First-principles data

With r²SCAN, we obtain for K3MnGa2O10H4 (C2) a shear modulus G of 10 GPa and a modulus of elasticity of 27 GPa.